HISS predicts that HfPtPd2 (space group I4/mmm) has a calculated VBM–CBM gap of 0.00 eV.
AM05 gives hexagonal GaV4GeC2 (space group P-6m2) a calculated VBM–CBM gap of 0.00 eV.
PBEsol gives tetragonal BeMg3N2O (space group P4/mmm) a calculated VBM–CBM gap of 1.22 eV.
TM predicts that tetragonal AgRh2MgB (space group P4/mmm) has a calculated VBM–CBM gap of 0.00 eV.
HSE06 predicts that monoclinic ZnNb (space group P21/m) has a calculated VBM–CBM gap of 0.00 eV.
PBEsol predicts that perovskite KZnF3 (space group Pm-3m) has a calculated VBM–CBM gap of 3.71 eV.
HSE06 predicts that rhombohedral ordered Hg0.4Zn0.6S0.2Se0.8 (space group R3m) has a calculated VBM–CBM gap of 0.82 eV.
When unstrained HfS2 (P-3m1) is measured, the band gap is 1.96 eV (indirect). r2SCAN+rVV10 predicts that 1T-HfS2 (space group P-3m1) (+2% uniaxial strain along [1-100]) has a calculated VBM–CBM gap of 1.34 eV.